First-principles data

- SrLa₂Al₂O₇ (Cmmm): r2SCAN+rVV10 formation energy -3.59 eV/atom
- HfTi₂C (Cmmm): r2SCAN formation energy -0.50 eV/atom
- MgTa₃Ru₄ (Pmmm): r2SCAN formation energy -0.45 eV/atom
- YIn₂Pb (P4/mmm): r2SCAN formation energy -0.46 eV/atom